Compound; Method; Remark; Result
a single Fe adatom at a B step (with a triangular microfacet) of Hf(0001); transition-state theory on RPBE with PBEsol's prefactor; "the same calculation in r2SCAN+rVV10 missed its lab check on barriers; the adatom is metastable, as it's lower once it enters or rearranges the surface; functionals disagree on its spin"; "terrace diffusion hop rate per path at 25 °C 1.3e+11 s⁻¹; terrace diffusion hop rate per path at 100 °C 2.8e+11 s⁻¹"
isolated Zn adatom at the A step of stepped Ag(111) (square microfacet); transition-state theory on PBEsol with r²SCAN+rVV10's prefactor; "the same calculation in r2SCAN+rVV10 missed its lab check on barriers; only a scale, as the barrier is under 3 kT"; "terrace diffusion hop rate per path at 25 °C 8.3e+10 s⁻¹; terrace diffusion hop rate per path at 100 °C 1.5e+11 s⁻¹; terrace diffusion hop rate per path at 250 °C 2.9e+11 s⁻¹; terrace diffusion hop rate per path at 400 °C 4.2e+11 s⁻¹"
lone Cr adatom at a step of Rh(100) whose edge runs along a close-packed row; transition-state theory on r²SCAN+rVV10 with PBEsol's prefactor; "this method missed its lab check on barriers; the program warned about an electronic state; functionals disagree on its spin; the slab's magnetism may be an artefact"; "terrace diffusion hop rate per path at 25 °C 26 s⁻¹; terrace diffusion hop rate per path at 100 °C 4800 s⁻¹; terrace diffusion hop rate per path at 250 °C 1.8e+06 s⁻¹; terrace diffusion hop rate per path at 400 °C 5e+07 s⁻¹"
lone Ni adatom on stepped Os(0001) at the B step (triangular microfacet); transition-state theory on r²SCAN+rVV10; this method missed its lab check on barriers; "terrace diffusion hop rate per path at 25 °C 1.5e+06 s⁻¹; terrace diffusion hop rate per path at 100 °C 2.9e+07 s⁻¹; terrace diffusion hop rate per path at 250 °C 8.3e+08 s⁻¹; terrace diffusion hop rate per path at 400 °C 5.4e+09 s⁻¹"